When CSi<sub>3</sub> in P3m1 is calculated with DFT-LDA, the density of states within about 0.2 eV of the Fermi level is 0.250 states/eV per atom and the mean Fermi velocity is 5.658 10⁵ m/s.